First-principles data

PBEsol gives monoclinic MnNi₅Pt₆ (#10) an energy of formation of -0.1 eV/atom.
BEEF-vdW gives orthorhombic GaIS (#31) a volume of 33 Å³/atom.